First-principles data

With r²SCAN+rVV10, we obtain for a phosphorus-on-sulfur substitution (site 2 of 4) in SnBi<sub>4</sub>S<sub>7</sub> (space group P-3m1, trigonal) (1 out of 21) a calculated width of the largest electronic gap close to E<sub>F</sub> of 0.275 eV and a calculated HOMO-LUMO gap of 0.115 eV.
Calculations on a neutral sulfur-on-tin antisite in a sheet of ZrSnS<sub>4</sub> (36-site supercell) with DFT-HSE06 yield a calculated width of the largest electronic gap close to E<sub>F</sub> of 2.046 eV and a calculated HOMO-LUMO gap of 2.046 eV.
Calculations on Si<sub>15</sub>Cl (space group Cm, monoclinic) (middle dopant pair) with DFT-r2SCAN yield a calculated width of the largest electronic gap close to E<sub>F</sub> of 0.354 eV and a calculated HOMO-LUMO gap of 0.000 eV.
Calculations on chalcopyrite CuBSe<sub>2</sub> with GW (G0W0@r²SCAN) yield a calculated width of the largest electronic gap close to E<sub>F</sub> of 1.919 eV and a calculated HOMO-LUMO gap of 1.919 eV.